Calculated properties

Crystal & Symmetry & Case & Theory & Result & experimental value \\
\hline
CsScS2 & P63/mmc & - & HSE06+BSE & electron–hole binding energy of the lowest direct excitonic state 0.580 eV; lowest bright exciton energy 2.991 eV; refractive index n at 589 nm with electron-hole interaction 2.627 & - \\
ordered Mg0.5Zn0.5SiP2 & No. 82 & - & DFT (PBEsol) & volume 20 Å³/atom & - \\
Ga2Na2OSe3 & No. 5 & +1% strain along the [010] axis, no transverse cell relaxation & DFT (r2SCAN) & lowest q = 0 optical phonon frequency ν_opt (minus sign if imaginary) 61.18 cm-1; relative permittivity ε_r (electronic contribution, averaged over directions) 4.706; direction-averaged n(0) 2.169 & - \\
AlYB & No. 63 & - & hybrid DFT (HSE06) & D(E) averaged from about 0.2 eV below to about 0.2 eV above E_F 0.431 states/eV per atom; G_VRH 53.21 GPa; E_Hill 131.8 GPa; VRH Poisson's ratio 0.239; isotropic aggregate V_P 6.222 km s⁻¹; polycrystalline transverse sound velocity 3.644 km s⁻¹ & - \\
GaYCO & No. 166 & under uniaxial strain of -4.5% in the [1-100] direction & DFT (r2SCAN) & E_strain 24.90 meV atom⁻¹; tension-positive uniaxial stress -13.05 GPa & - \\
VCrB & Ima2 & - & hybrid DFT (HSE06) & enthalpy of formation -0.2 eV/atom & - \\
VTi4TaC3 & No. 156 & - & DFT (PBEsol) & D(E) averaged from about 0.2 eV below to about 0.2 eV above E_F 1.014 states/eV per atom; spin polarisation near the Fermi level 0.24 %; largest local spin magnetic moment μ_spin 0.112 μ_B & - \\
IrMo2Si3 & No. 123 & - & MACE-MPA-0 (machine-learned potential) & G_VRH 37.41 GPa; E_Hill 106.2 GPa; elastic modulus C11 224.3 GPa; elastic modulus C12 200.4 GPa; elastic modulus C13 189.7 GPa; elastic modulus C33 430.1 GPa & - \\
CuPt2Y & No. 123 & at the lattice parameters of YPt2Pd & PET-OMat-S (machine-learned potential) & lowest q = 0 optical phonon frequency ν_opt (minus sign if imaginary) 66.77 cm-1 & - \\
ZnRuMg & No. 74 & - & DFT (PBEsol) & volume 16 Å³/atom & - \\
Cd5ZnTe2S2Se2 & Cm & - & DFT (PBEsol) & polycrystalline transverse sound velocity 1.715 km s⁻¹; elastic Debye temperature θ_D 189.9 K & - \\
GaHf2N & No. 166 & - & DFT (PBEsol) & bulk modulus K 167 GPa & - \\
AlCuZr & No. 187 & - & rev-vdW-DF2 & volume 17 Å³/atom & - \\
Pb2BeSSe2 & No. 164 & - & LAK & volume 25 Å³/atom & - \\
CuZrGe2 & No. 129 & - & DFT (r2SCAN) & D(E) averaged from about 0.2 eV below to about 0.2 eV above E_F 0.392 states/eV per atom & - \\
SbSeBr & No. 186 & - & rev-vdW-DF2 & calculated band gap E_g 0.9 eV & SbSeBr (Pnma): band gap = 1.92 eV (single crystal, photoconductivity spectrum) \\